Computed values

Within r2SCAN, intermetallic WNi2 (C2/m, no. 12) is found to have a mean distance from the Ni site to its 12 nearest neighbours of 2.581 Å.

intermetallic PdNiCu3 (C2/c, no. 15) was studied in r2SCAN, where its mean distance from the Ni site to its 12 nearest neighbours equals 2.566 Å.

Within PBEsol, intermetallic CoFe8Ni3 (P2/m, no. 10) is found to have a mean distance from the Ni site to its 12 nearest neighbours of 2.537 Å.